We ran r2SCAN with spin–orbit coupling on Hf2TiPt4Sb4 in I-42m, No. 121 (remark: The undoped crystal's own electrons and holes change the coefficient by 10 μV/K or more up to 10¹⁸ per cm³ at 900 K, and the second set's often at heavier doping and lower temperature too. Those values hang on the gap, and on giving electrons and holes the same relaxation time. HSE06 gives these bands a gap of 1.19 eV) and found that its intrinsic a-axis conductivity normalised by the relaxation time τ at 600 K is 0.00097 ×10¹⁸ per Ω m s, its intrinsic a-axis conductivity normalised by the relaxation time τ at 900 K is 0.038 ×10¹⁸ per Ω m s, its relaxation-time-normalized electrical conductivity of the undoped crystal parallel to the c axis at 600 K is 0.00032 ×10¹⁸ per Ω m s and its relaxation-time-normalized electrical conductivity of the undoped crystal parallel to the c axis at 900 K is 0.014 ×10¹⁸ per Ω m s.
Measurements on PdTe2 (P-3m1) find a linear thermal expansion coefficient of 30 10⁻⁶/K (Cd(OH)2 (C6) type, along c, 293 to 557 K, high-temperature X-ray diffraction). We ran r2SCAN+rVV10 on PdTe2 in P-3m1 and found that its αV/3 at 100 K is 10.8 ppm/K, its αV/3 at 200 K is 12.4 ppm/K, its αV/3 at 300 K is 12.8 ppm/K, its αV/3 at 400 K is 12.9 ppm/K, its αV/3 at 500 K is 13.0 ppm/K and its αV/3 at 700 K is 13.1 ppm/K.